DFT results

Experimentally, undoped MgSe (zincblende, F-43m) has a band gap of 4.0 eV. Calculations on a W_{Mg} center in zinc-blende magnesium selenide in F-43m, cubic (1 in every 27 substituted) with HSE06 hybrid DFT yield a computed widest gap near the Fermi level of 1.233 eV, a net spin moment of the cell of 4 μB and a largest spin moment on one atom of 2.650 μB.
Calculations on Zn substituting for Ga in Mg4RhGa in I4/mcm (1 in 4) with SevenNet-0 (machine-learned potential) yield a substitution energy of 0.29 eV.